Calculated properties

Calculations on TlNiO3 [R3] with r2SCAN yield a formation energy of -0.88 eV/atom.

With r2SCAN, we obtain for KAl(SO4)2 [P-3m1] a formation energy of -2.02 eV/atom.

With r2SCAN+rVV10, we obtain for Ba2ScAlTe3Se2 [Cmc21] a formation energy of -1.68 eV/atom.

Calculations on BaAl2Se4 [I422] with r2SCAN+rVV10 yield a formation energy of -1.51 eV/atom.

With HSEsol, we obtain for Tl3BO3 [P63/m] a formation energy of -1.34 eV/atom.

With r2SCAN, we obtain for CoO2 [Pnnm] a formation energy of -1.12 eV/atom.

Calculations on GaOBr [Pca21] with r2SCAN+D4 yield a formation energy of -1.59 eV/atom.

Calculations on Na2AgHg [F-43m] with r2SCAN yield a formation energy of -0.11 eV/atom.

Calculations on LiSn2Cl5 [P1] with HSEsol yield a formation energy of -1.24 eV/atom.

Calculations on Ta2WC [P-3m1] with PBE yield a formation energy of -0.13 eV/atom.

With r2SCAN, we obtain for LiTiO(AsO4) [Aem2] a formation energy of -2.29 eV/atom.

With HSEsol, we obtain for Na3Ba2SrP3 [P-62m] a formation energy of -0.71 eV/atom.

Experiment gives LiOH (tetragonal, P4/nmm) a formation enthalpy of -487.2 kJ/mol (298 K). Calculations on LiOH [Imm2] with r2SCAN+rVV10 yield a formation energy of -1.56 eV/atom.

With LDA, we obtain for MnRu3P2 [Pmn21] a formation energy of -0.51 eV/atom.

With r2SCAN+rVV10, we obtain for Rb2NaAu3As2 [R-3m] a formation energy of -0.50 eV/atom.

Calculations on ThRe2Si2 [I4/mmm] with r2SCAN yield a formation energy of -0.51 eV/atom.

With r2SCAN, we obtain for RuBeSi [Cmcm] a formation energy of -0.56 eV/atom.

Calculations on NaMoOF2 [C2/c] with r2SCAN yield a formation energy of -2.27 eV/atom.

Calculations on ScMgOsSn [F-43m] with r2SCAN yield a formation energy of -0.13 eV/atom.

With r2SCAN, we obtain for Mn3Se4 [I-42m] a formation energy of -0.67 eV/atom.

With PBE, we obtain for PdBi [P213] a formation energy of -0.19 eV/atom.

Calculations on Li3V2O5 [P21/m] with r2SCAN+U yield a formation energy of -2.48 eV/atom.

Calculations on Cd(OH)Cl·4H2O [P1] with r2SCAN+rVV10 yield a formation energy of -1.10 eV/atom.

With r2SCAN+U, we obtain for NaHg2TiF6 [C2] a formation energy of -2.71 eV/atom.